Simulation summary

Crystal; Symmetry; Case; Method; Remark; Result
NiLaGe2(001) surface; Pnma; 10.5 Å thick film; PBEsol; -; density of electronic states g(E) within roughly 0.2 eV on either side of the Fermi level 0.621 states/eV per atom
MoW4Ta3(110) surface; P4/mmm; 9.0 Å thick film; HSE06; doubtful: it includes the strain energy of another functional's geometry; E_surf 3.31 J/m2
Ga6YCa2; P6/mmm; -; PBEsol; -; "ρ 5.226 g/cm^3; nearest-neighbor distance averaged over all atoms 2.715 Å"
CuFr2F6; Fm-3m; zinc-on-copper substitution (Zn_{Cu}), 1-in-4 replacement; r²SCAN+rVV10; doubtful: the cells may differ in a second way, such as a distortion that only some of them made, so their differences needn't come from the stated change; "density of electronic states g(E) within roughly 0.4 eV on either side of the Fermi level 0.263 states/eV per atom; spin polarisation in the vicinity of the Fermi level 95.86 %"